Gd$_3$AlC in Pm$\bar{3}$m was studied in r²SCAN, where its avg. Bader vol. (Gd) equals 20.3 Å^3, its avg. Bader vol. (Al) equals 42.2 Å^3 and its avg. Bader vol. (C) equals 17.6 Å^3. CuRhSe$_2$ in R$\bar{3}$m was studied in r²SCAN, where its avg. Bader vol. (Cu) equals 22.4 Å^3, its avg. Bader vol. (Rh) equals 15.5 Å^3 and its avg. Bader vol. (Se) equals 23.2 Å^3. MgAg$_3$Sn$_2$ in Cmcm was studied in r²SCAN, where its avg. Bader vol. (Mg) equals 7.2 Å^3, its avg. Bader vol. (Ag) equals 23.2 Å^3 and its avg. Bader vol. (Sn) equals 25.4 Å^3. CuFO<sub>3</sub>Sb in P-1, no. 2 was studied in r2SCAN+U, where its avg. Bader vol. (Cu) equals 10.9 Å^3, its avg. Bader vol. (Sb) equals 9.4 Å^3, its avg. Bader vol. (O) equals 12.9 Å^3 and its avg. Bader vol. (F) equals 13.2 Å^3. K2PbO3 in P63/mcm was studied in r²SCAN, where its avg. Bader vol. (K) equals 18.1 Å^3, its avg. Bader vol. (Pb) equals 15.0 Å^3 and its avg. Bader vol. (O) equals 15.3 Å^3. Mg$_5$CdS$_6$ in C2/m was studied in r²SCAN, where its avg. Bader vol. (Mg) equals 5.7 Å^3, its avg. Bader vol. (Cd) equals 15.6 Å^3 and its avg. Bader vol. (S) equals 28.9 Å^3. Within r²SCAN, FeRhIr in P3m1 is found to have an avg. Bader vol. (Fe) of 10.4 Å^3, an avg. Bader vol. (Rh) of 14.5 Å^3 and an avg. Bader vol. (Ir) of 15.7 Å^3. Hf$_2$Cr$_4$Si$_5$ in Ibam was studied in r²SCAN, where its avg. Bader vol. (Hf) equals 13.0 Å^3, its avg. Bader vol. (Cr) equals 11.0 Å^3 and its avg. Bader vol. (Si) equals 16.1 Å^3. Within r²SCAN, ScAu2Zn2 in P21/m is found to have an avg. Bader vol. (Sc) of 10.4 Å^3, an avg. Bader vol. (Au) of 22.6 Å^3 and an avg. Bader vol. (Zn) of 14.1 Å^3. Within r²SCAN, NiCuZn2 in Pmmn is found to have an avg. Bader vol. (Ni) of 12.5 Å^3, an avg. Bader vol. (Cu) of 12.0 Å^3 and an avg. Bader vol. (Zn) of 11.7 Å^3. Within r²SCAN, Na$_2$PtH$_2$F$_8$ in C2/m is found to have an avg. Bader vol. (Na) of 8.1 Å^3, an avg. Bader vol. (Pt) of 12.3 Å^3, an avg. Bader vol. (H) of 1.0 Å^3 and an avg. Bader vol. (F) of 14.7 Å^3. Y$_4$CSe$_3$ in Cmmm was studied in r²SCAN, where its avg. Bader vol. (Y) equals 15.5 Å^3, its avg. Bader vol. (C) equals 22.7 Å^3 and its avg. Bader vol. (Se) equals 31.1 Å^3. Within r2SCAN+rVV10, Po3Br in P-1 is found to have an avg. Bader vol. (Po) of 37.0 Å^3 and an avg. Bader vol. (Br) of 35.1 Å^3. Ba$_3$SnNb$_2$O$_9$ in P$\bar{3}$m1 was studied in r²SCAN, where its avg. Bader vol. (Ba) equals 23.4 Å^3, its avg. Bader vol. (Sn) equals 17.4 Å^3, its avg. Bader vol. (Nb) equals 9.0 Å^3 and its avg. Bader vol. (O) equals 14.0 Å^3. Within r2SCAN+U+rVV10, Cs$_3$SrCr$_2$Br$_9$ in P$\bar{3}$m1 is found to have an avg. Bader vol. (Cs) of 38.8 Å^3, an avg. Bader vol. (Sr) of 18.2 Å^3, an avg. Bader vol. (Cr) of 12.2 Å^3 and an avg. Bader vol. (Br) of 37.4 Å^3. Within r²SCAN, La$_2$CdO$_2$S$_2$ in P4$_2$/nmc is found to have an avg. Bader vol. (La) of 19.6 Å^3, an avg. Bader vol. (Cd) of 20.3 Å^3, an avg. Bader vol. (O) of 12.9 Å^3 and an avg. Bader vol. (S) of 30.0 Å^3.